With DFT (PBEsol), we obtain for tetragonal Ag1 N2 P1 (#122) (remark: doubtful: two programs disagree under PBEsol) a mean lattice thermal conductivity at 300 K of 12.55 W/(m K), a lattice thermal conductivity across the c axis at 300 K of 11.87 W/(m K), a lattice thermal conductivity along the c axis at 300 K of 13.90 W/(m K) and a mean lattice thermal conductivity at 300 K with a single isotope of each element of 12.60 W/(m K).

With PET-MAD-S 1.6 (machine-learned potential), we obtain for cubic Cu1 Mo1 Nb1 Ti1 (#216) a volume of 15.4 Å³/atom.

Calculations on V2Ru3 (I4/mmm) with DFT-LDA yield an energy of formation of -0.15 eV/atom.

Calculations on orthorhombic Cd3 S2 Te1 (#44) with r2SCAN meta-GGA yield a volume of 28.3 Å³/atom.

With vdW-DF3-opt1, we obtain for SrMgSe2 (R-3m) (+0.5% biaxial strain in the (0001) plane) a calculated smallest direct gap of 2.229 eV.

Calculations on LuH2Br (R-3m) with rVV10 yield a volume of 14.9 Å³/atom.

Calculations on rhombohedral Ca2 Hg1 O3 (#166) (in the Cd2HgO3 lattice) with SevenNet-0 (machine-learned potential) (remark: without LO-TO splitting) yield a top optical phonon of 658 cm-1.

With r²SCAN+SOC, we obtain for tetragonal Ge2 Mg1 P4 Zn1 (#82) a mean electron mass of 0.23 m_e.

Calculations on tetragonal Pb2 Se1 Te1 (#129) (under biaxial strain of +0.8% in the (001) plane) with GFN1-xTB (tight binding) yield a volume of 28.6 Å³/atom.

Calculations on tetragonal Pb3 S4 Sn1 (#123) with HSE06 hybrid DFT yield a volume of 26.1 Å³/atom.

Calculations on orthorhombic Ni1 Ti1 (#62) (in the TiIr lattice) with DFT (PBEsol) (remark: doubtful) yield an electron-phonon coupling constant λ of 0.393 and an electrons' mean free path at 300 K of 2.307 nm.

With DFT (PBEsol), we obtain for cubic CsHgCl3 a density of states within about 0.2 eV of the Fermi level of 0.134 states/eV per atom.

With DFT (PBEsol), we obtain for monoclinic B1 Ba1 Cu1 Se3 (#12) (under 6 GPa) a calculated smallest direct gap of 0.323 eV.

With DFT-LDA, we obtain for rhombohedral Bi1 Cl6 In1 Rb2 (#146) (remark: doubtful: it includes the strain energy of another functional's geometry) an energy of formation of -1.50 eV/atom.

Calculations on Sc2SbBi (P63/mmc) (+1.5% biaxial strain in the (0001) plane, other dimensions held) with r2SCAN meta-GGA yield a lowest optical phonon at the zone centre (negative if imaginary) of 55.19 cm⁻¹.

Calculations on orthorhombic Ga1 Mg1 Pd2 (#63) with r²SCAN+SOC yield a density of states within about 0.2 eV of the Fermi level of 0.368 states/eV per atom.

Calculations on orthorhombic N3 Sc1 W1 (#40) (in the YWN3 lattice) with evGW0@PBEsol yield a calculated band gap of 2.14 eV.

Calculations on monoclinic Ag2 As2 Br1 H6 I1 (#6) with r²SCAN+D4 yield an energy of formation of -0.13 eV/atom.

With PET-OMat-S (machine-learned potential), we obtain for ZrTi2N3 (P4/nmm) a volume of 10.6 Å³/atom.

Calculations on monoclinic Cd1 Hg1 Mg1 S3 (#8) with r2SCAN meta-GGA yield an energy of formation of -0.88 eV/atom.

Calculations on rhombohedral As1 B2 N1 (#160) with GFN1-xTB (tight binding) yield a volume of 9.6 Å³/atom.

Calculations on BaSrPdAg (Amm2) (+2% biaxial strain in the (001) plane, other dimensions held) with r2SCAN meta-GGA yield a mean distance to the nearest neighbour of 3.095 Å, a shortest distance from Sr to its first shell of neighbours of 3.258 Å and a longest distance from Sr to its first shell of neighbours of 3.566 Å.

With HSE06 hybrid DFT, we obtain for monoclinic Au1 K1 O2 (#12) a density of 6.529 g/cm³, a mean distance to the nearest neighbour of 2.190 Å, a lattice constant a of 7.675 Å, a lattice constant b of 3.051 Å, a lattice constant c of 6.839 Å and a β of the conventional cell of 121.6 °. Experimentally, Au1 K1 O2 (Pmmm) has a density of 7.06 g/cm³ (X-ray powder diffraction).

Calculations on hexagonal As1 Cu1 Zn1 (#186) (under biaxial strain of +0.8% in the (11-20) plane) with r2SCAN meta-GGA yield a volume of 17.9 Å³/atom.

Calculations on tetragonal Al1 Co1 Ti1 (#107) (-1.5% [001] uniaxial strain, lateral dimensions fixed) with r2SCAN meta-GGA yield a density of states within about 0.2 eV of the Fermi level of 0.920 states/eV per atom, a mean Fermi velocity of 2.198 10⁵ m/s, a Drude plasma energy (mean over directions) of 3.370 eV, a Drude plasma energy (in the basal plane) of 3.270 eV, a Drude plasma energy (along c) of 3.562 eV and a resistivity times mean free path, ρλ (mean over directions) of 12.85 10⁻¹⁶ Ω m².

Calculations on tetragonal In1 Ta3 (#123) (+1.6% axial strain in the [001] direction) with DFT (PBEsol) yield a resistivity times mean free path, ρλ (in the basal plane) of 13.68 10⁻¹⁶ Ω m², a resistivity times mean free path, ρλ (along c) of 32.51 10⁻¹⁶ Ω m², an energy relative to the unstrained cell of 1.825 meV/atom and a uniaxial stress, positive in tension of 2.085 GPa.

With PET-OMat-S (machine-learned potential), we obtain for TaRhSn (F-43m) an energy of formation of -0.44 eV/atom.

With GW (G₀W₀@PBE), we obtain for hexagonal B1 N1 (#194) (starting model isostructural with NiAs) a calculated band gap of 2.01 eV. Measurements on B1 N1 (hexagonal, P63/mmc) find a band gap of 5.95 eV.

With HSE06 hybrid DFT, we obtain for tetragonal Ag1 V1 (#129) (in the TiAg lattice) a density of states within about 0.2 eV of the Fermi level of 0.440 states/eV per atom, a spin polarisation near the Fermi level of 52.33 % and a largest spin moment on one atom of 1.121 μB.

With DFT-LDA, we obtain for cubic Mn1 Rh1 Sn1 Ti1 (#216) (in the TiMnCoSn lattice) a largest spin moment on one atom of 0.000 μB.

With MS0, we obtain for monoclinic Ru1 Ta1 W2 (#12) a volume of 15.5 Å³/atom.

Calculations on orthorhombic Ge1 Si1 (#69) with M06-SX yield a calculated band gap of 0.30 eV. When Si0.5Ge0.5 (alloy, amorphous) is measured, the optical gap is 1.45 eV (film, hydrogenated a-Si,Ge:H, about 50 at.% Ge, glow discharge, Tauc plot).